Computed values

SevenNet-l3i5+D3(BJ) (machine-learned potential) predicts that a neutral missing P atom (v_P) (site 1 of 2) in In2NP (P3m1) (pure-element reservoirs, 32-atom supercell) has an energy of formation of 1.01 eV.
DFT-r2SCAN predicts that a neutral interstitial H atom (H_i) in ZrIr7 (Fm-3m) (Ir-rich environment, 32 atoms per supercell) has an energy of formation of 0.77 eV.